DFT results

At the Meep, on r²SCAN level, TiTa3W9Ru2 in I4mm, tetragonal shows a wire-grid polarisation extinction ratio for 248 nm light of 37.7 dB and a WGP transmittance at 248 nm of 45 %. According to r²SCAN+rVV10, the (201) surface of CaTe2 in Pa-3 has a specific surface energy of 0.55 J/m^2. According to HSE06 hybrid DFT, full-Heusler Sr2AuBi has a theoretical minimum direct band gap of 0.67 eV. According to r2SCAN meta-GGA, GdAu3O6 in R-3, rhombohedral has a K0 of 153 GPa. According to r2SCAN meta-GGA, the (010) surface of GdBiFe2O6 in Pm (remark: may be polar) has a specific surface energy of 0.82 J/m^2. According to a fit to the RPA's screening (on r²SCAN's bands), ZnGaAsS in R3m has a range-separation parameter μ of 1.23 Å⁻¹. At the GGA-PBEsol level, the (10-10) surface of Hf2Ti3RhSb3 in P63/mcm shows a specific surface energy of 1.25 J/m^2. According to r2SCAN meta-GGA, NaGeSi2As3 in P6_3, hexagonal has a net magnetic moment μ of 0.00 μ_B/atom. According to DD-r²SCANH with spin-orbit coupling, Zn4PdO5 in P4_2/mmc, tetragonal has a lowest direct band-to-band transition energy minus band gap in DD-r2SCANH of 0.64 eV. At the optB86b-vdW level, BaPt3Zn2 in P6/mmm, hexagonal shows an E_f of -0.74 eV atom⁻¹. According to Boltzmann equation in PET-MAD, on a structure that the potential relaxed and DFT didn't, IrPS in P2_13, cubic (temperature: 300) has a mean phonon thermal conductivity κph at 300 K from the Peierls-Boltzmann equation with a learned interatomic potential of 53.28 W m-1 K-1, a highest principal lattice thermal conductivity at 300 K from the Peierls–Boltzmann equation with a machine-learned force field of 53.28 W m-1 K-1, a lattice thermal conductivity along the least conductive direction at 300 K (BTE, machine-learned potential) of 53.28 W m-1 K-1, a κph anisotropy ratio (max/min, 300 K, MLFF + BTE) of 1.00, a mean phonon thermal conductivity κph at 300 K for isotopically pure material (Boltzmann transport, machine-learned force field) of 54.11 W m-1 K-1 and an average fractional linewidth Γ/ω at T = 300 K from the phonon BTE with an ML potential of 0.26 %. According to GGA-PBEsol, CuTe2 in Pnma, orthorhombic has a rigidity modulus of 25 GPa and a Young modulus of 66 GPa. According to evGW0, Mg6NbO8 in Cmmm, orthorhombic has a theoretical Eg of 2.85 eV. According to r2SCAN meta-GGA, KInSb3P in Pnma, orthorhombic has a thermal-conductivity-weighted median phonon mean free path at 300 K from r2SCAN BTE calculations of 13.4 nm and a four-phonon scattering rate of heat-carrying phonons normalized to their total rate at 300 K (Boltzmann equation, r2SCAN functional) of 12.1 %. At the HSE06 hybrid DFT level, Pb2NiTeO6 in C2/m, monoclinic shows a net magnetic moment μ of 0.00 μ_B/atom. At the r2SCAN meta-GGA level, MgAl3GeN5 in Pmn21 shows a hydrostatic charge constant (dh) of 0.6 pC/N, a minimum principal converse piezoelectric coefficient d with the field along the polar axis of -2.4 pC/N, a maximum shear-mode piezoelectric charge coefficient of 6.4 pC/N and a maximum thickness-shear mode (TSM) coupling k² of 6.3 %. According to AMSET without the carriers' screening of phonons (r²SCAN's bands fitted to HSE06's, with spin-orbit coupling), Mg3Bi2 in I-42d (temperature: 600, bands: hse06, carriers: holes, doping: 19) has a hole mobility at 600 K (AMSET) of 46 cm² V⁻¹ s⁻¹, a hole drift mobility along the second-best axis at T = 600 K from AMSET of 44 cm² V⁻¹ s⁻¹, a ratio of POP to total scattering rate for holes in the pristine crystal at T = 600 K of 93 %, a Fröhlich scattering rate for holes in the pristine material at 600 K of 80.8 per ps, a μh (p = 10¹⁹ cm⁻³, 600 K, AMSET) of 39 cm² V⁻¹ s⁻¹ and an electrical conductivity σ computed with AMSET for 10¹⁹ cm⁻³ hole doping at 600 K of 63 S/cm. According to r2SCAN meta-GGA, ScWC2 in P6_3/mmc, hexagonal has an intermediate principal plasma energy normalized to the largest of 1, an α_sol (flat surface) of 55 %, a visible light transmittance of a film 10 nm thick of 41 %, a localised surface plasmon Q factor (−ε1/ε2) for 633 nm light of 0.00, an optical reflectivity at a wavelength of 633 nm of 39 % and a difference in %R between polarizations (λ = 633 nm) of 3 points. At the r²SCAN+rVV10 level, Nb2Se9 in P-1, triclinic shows a theoretical Eg of 0.90 eV. According to r2SCAN meta-GGA, BaAg2 in P6/mmm has an E_f of -0.29 eV atom⁻¹. According to r²SCAN+rVV10, ordered Cd0.75Zn0.25S in Pmn2_1, orthorhombic has an E_f of -0.83 eV atom⁻¹. According to r²SCAN+U, CuPd3O4 in Pmna, orthorhombic (temperature: 300) has a four-phonon contribution to the total scattering rate of heat-carrying phonons at 300 K (BTE, r2SCAN+U) of 8.7 %, a phonon mean free path at 50% cumulative lattice thermal conductivity at 300 K (BTE, r2SCAN+U) of 173.1 nm and a relative increase in r²SCAN+U κph at T = 300 K with isotope scattering switched off of 9.1 %. According to Boltzmann equation in r²SCAN, MgWMoN4 in P2/m, monoclinic (temperature: 300) has a r2SCAN direction-averaged lattice thermal conductivity κL at 300 K of 58.2 W m-1 K-1, a lowest principal lattice thermal conductivity at 300 K from the phonon Boltzmann equation with r2SCAN force constants of 30.14 W m-1 K-1, a ratio of maximum to minimum directional lattice thermal conductivity at 300 K from the Boltzmann transport equation with the r2SCAN functional of 2.92, a r2SCAN Boltzmann-equation mean phonon linewidth relative to frequency at 300 K of 0.37 % and a wave-like tunneling fraction of the lattice thermal conductivity at 300 K from the Boltzmann transport equation with r2SCAN of 0.27 %. At the r2SCAN meta-GGA level, Sr2SiO4 in C2/c shows a K0 of 91 GPa. At the r2SCAN meta-GGA level, CrFeB8 in P2_12_12, orthorhombic shows a cell volume per atom of 7.3 Å^3/atom. At the r2SCAN meta-GGA level, TlAuO2 in Imma, orthorhombic shows an E_f of -0.46 eV atom⁻¹. At the HSE06 hybrid DFT level, spinel ZnGa2O4 in Fd-3m shows a BTE-calculated κ_latt in the direction of easiest heat flow at 300 K (DFT-HSE06) of 23.32 W m-1 K-1. At the r2SCAN meta-GGA level, Mg2IrAg in Fm-3m shows an E_f of -0.29 eV atom⁻¹. At the r2SCAN meta-GGA level, TiTaCNBr2 in Pmm2 shows a cell volume per atom of 20.1 Å^3/atom. At the r2SCAN meta-GGA level, KAuO2 in Pmmm, orthorhombic (temperature: 300) shows a c-axis lattice thermal conductivity at 300 K from the Boltzmann transport equation with r2SCAN of 29.37 W m-1 K-1. According to r2SCAN meta-GGA, ScAlSi in Cmcm (spin-orbit: if heavy) has a phonon-limited resistivity at 300 K along the most conductive direction (r2SCAN, with any spin-orbit correction) of 12.12 micro-ohm cm, a ratio of worst-direction to best-direction resistivity in r2SCAN, after any SOC correction of 2.42, a phonon-limited resistivity at 77 K from the Ziman formula (r2SCAN, including any spin-orbit correction) of 1.42 micro-ohm cm, a temperature coefficient of the phonon-limited resistivity at 300 K (r2SCAN, with any spin-orbit correction) of 0.404 % per K, a τ_Drude (300 K, r2SCAN, SOC-corrected where applicable) of 16.9 fs and a plasma energy ħω_p calculated with r2SCAN, including any SOC shift of 4.19 eV. According to r2SCAN meta-GGA, ZnTiO3 in C2/m, monoclinic has a net magnetic moment μ of 0.00 μ_B/atom.